Computed values

Task: estimate the DFT (PBEsol) result for monoclinic Mn2NiPtS4O16 in C2/m, No. 12 (remark: doubtful: the cell and its end members may not have kept one structure).
Answer: energy of mixing from MnNiS2O8 and MnPtS2O8 in the P-3m1 structure 4.532 meV/atom